## PtAgTlH6 (P312, No. 149)
r2SCAN meta-GGA results
electron effective mass m*: 0.35 m_0

## Sm2SiAt2 (R-3m)
r²SCAN+rVV10 results
electron effective mass m*: 0.29 m_0

## Na3PmBi2Te6 (C2/m, No. 12)
r²SCAN+rVV10 results
electron effective mass m*: 0.55 m_0

## NdSm3Cu2O8 (P4mm, No. 99)
r2SCAN meta-GGA results
electron effective mass m*: 0.83 m_0

## C16H20N4O4 (P-1, No. 2)
r²SCAN+rVV10 results
electron effective mass m*: 6.00 m_0

## C12H10N2PtS2 (C2/c)
r²SCAN+rVV10 results
electron effective mass m*: 5.80 m_0

## LiTlHg2S4 (I-42m, No. 121)
r²SCAN+rVV10 results
electron effective mass m*: 0.15 m_0

## K2Tl(HF2)F4 (P-1, No. 2)
r2SCAN meta-GGA results
electron effective mass m*: 0.92 m_0

## Ba2CdPoO6 (Fm-3m, No. 225)
r2SCAN meta-GGA results
electron effective mass m*: 0.18 m_0

## C6H8N2OS (P2_1/c, No. 14)
r²SCAN+rVV10 results
electron effective mass m*: 4.50 m_0

## Hg2Cd2ZnSe5 (I-4m2)
r²SCAN+rVV10 results
electron effective mass m*: 0.05 m_0

## ZnCo4O8 (C2/m, No. 12)
r²SCAN+U results
electron effective mass m*: 6.60 m_0

## SrSb2B4O12 (C2/c)
r2SCAN meta-GGA results
electron effective mass m*: 0.66 m_0

## Ba2BePuS5 (Cmc21)
r²SCAN+rVV10 results
electron effective mass m*: 8.40 m_0

## TbSeI (Pmmn)
r²SCAN+rVV10 results
electron effective mass m*: 0.82 m_0

## CsGaCl3 (P-1, No. 2)
r²SCAN+rVV10 results
electron effective mass m*: 1.30 m_0

## Tl2NpPuS4 (P2/m)
r²SCAN+rVV10 results
electron effective mass m*: 11.00 m_0

## C12H8CdN10S2 (Aea2, No. 41)
r²SCAN+rVV10 results
electron effective mass m*: 2.70 m_0

## CN3SO2F3 (P2_1/c, No. 14)
r²SCAN+rVV10 results
electron effective mass m*: 9.50 m_0

## K3Zn2FeF9 (C2/m, No. 12)
r²SCAN+U results
electron effective mass m*: 0.50 m_0

## NaLiNpS3 (P2_1/m, No. 11)
r2SCAN meta-GGA results
electron effective mass m*: 13.00 m_0

## BaTiIrO6 (P312, No. 149)
r2SCAN meta-GGA results
electron effective mass m*: 4.20 m_0

## Pu2Br2F3 (C2/m)
r2SCAN meta-GGA results
electron effective mass m*: 29.00 m_0

## AgMnO2 (Cmcm, No. 63)
r²SCAN+U results
electron effective mass m*: 0.95 m_0